{"formula": "anatase TiO2(001) fluorinated with 4.7 terminal F nm⁻², with 4.7 O nm⁻² each exchanged for 2 F", "case": "1.28 nm² supercell", "xc": "r2SCAN+rVV10", "remark": "a rebuilt layer, which a real surface needn't reach", "⟨q_Bader⟩, added F, CN_Ti = 2 [e]": -0.72, "d(F-Ti), mean for added F bonded to 2 Ti [Å]": 1.965}
{"formula": "ZnEt2 adsorbed on GaAs(100)-(2×2), ending in As dimers with one H each", "case": "coverage 0.78 per nm², intact", "xc": "r2SCAN+rVV10", "remark": "not checked against measurements", "adsorption energy (negative if bound) [eV]": -0.73}
{"formula": "α-cristobalite SiO2(101) with 4.9 single silanols per nm²", "case": "band of the O-H stretch of hydrogen-bonded OH bonded to Mo (one mode per cell) at the reacting site after the step O-MoOCl3* + H2O → O-MoOCl2(OH)* + HCl (earlier: MoOCl4 binds at O-H and loses Cl as HCl), 1.6 nm² cell", "xc": "r2SCAN+rVV10", "remark": "not checked against measurements; the product may have lower forms", "out-of-plane IR intensity per cell [km/mol]": 230}
{"formula": "Pd2Si", "sg": "P-62m", "case": "free-standing (10-10) slab, 1.68 nm thick,, [1-210] transport at 300 K, 21 atomic layers, two Pd-terminated surfaces with an as-cut outer Pd–Si interlayer distance of 0.34 Å", "xc": "PBEsol on rescaled r2SCAN geometries", "remark": "not checked against measurements", "ballistic conductance per unit width [G₀/nm]": 5.77, "area-specific ballistic conductance G_bal/A [×10¹⁵ S/m²]": 0.267, "(G_bal/A)/(G_bal/A)_bulk": 0.758, "σ/σ_bulk in the constant relaxation time approximation with τ = τ_bulk": 0.549}
{"formula": "the aqueous conversion of [Ti(C3H5O3)(OH)(H2O)3]²⁺ (distorted octahedral, singlet, ligand bound by 1 alcohol O and 1 carboxyl O, protonated at carboxyl O) to [Ti(C3H5O3)(OH)(H2O)4]²⁺ (octahedral, singlet, ligand bound by 1 alcohol O, protonated at carboxyl O)", "case": "balanced by liquid water; ligand, in any protonation state: L-lactate", "xc": "LC-ωPBE-D3(BJ)/SMD//B3LYP-D4 with no outer waters", "remark": "not checked against measurements", "standard ΔG at 25 °C [kJ/mol]": 9.4}
{"formula": "amorphous ternary oxide containing indium and zinc in a mole ratio of 1 to 5", "case": "Zn atom (with a share of the trapped electrons; neighbours O at 1.97, 2.04 and 2.10 Å; nearest metal Zn at 2.58 Å; 1.64 Å from the defect) at an O vacancy with one H 2.2 Å away (charge -1; as H on metal; the missing O was bonded to 4 Zn; the metals nearest to the vacant site are Zn at 1.6 Å, Zn at 1.6 Å, Zn at 1.9 Å, Zn at 2.3 Å and Zn at 3.4 Å)", "xc": "r²SCAN", "remark": "such values missed their lab check; a learned potential made the glass; it may ionize in a larger cell; metals trap two of the electrons, and in HSE06 such forms are almost never as stable as charge +1", "⁶⁷Zn quadrupolar coupling constant C_Q [MHz]": -17.7, "asymmetry parameter η of the electric field gradient tensor": 0.43}
{"formula": "hydroxylated (0001) surface of hexagonal La2O3 with 10.0 OH groups per nm²", "case": "F atom (bonded to Mo; accepting an H bond from O; one of 4 alike) of intact adsorbed MoF6, adsorption density 0.83 nm⁻²", "xc": "r2SCAN ΔSCF on r2SCAN+rVV10 geometries", "remark": "not checked against measurements; one of several forms of this termination; the surface is metastable, as it has a lower form; a bond of the surface opens", "ΔBE_initial(F 1s) vs. F bonded to Mo in MoF6(g) [eV]": -3.31}
{"formula": "wurtzite GaN with 4.17% Zn and 4.17% Sn on the cation sublattice", "case": "fully relaxed, one Ga44Zn2Sn2N48 SQS, uniform switching through the layered hexagonal (P6_3/mmc) structure", "xc": "HSE06 on r2SCAN+rVV10 geometries", "theoretical band gap Eg (at the transition state) [eV]": 2.5}